Computed values

According to RPBE on r2SCAN geometries, an added Ge atom in a-TaB2 (starting positions at the largest voids, after relaxation, mean over sites) (remark: the same calculation in r2SCAN missed its lab check; a learned potential made the glass; other atoms move most in some hops; single hops understate the barrier to diffusion) has a barrier of the easiest single hop of 2.28 eV and a solution energy at the easiest hop's saddle (against bulk Ge) of 4.11 eV.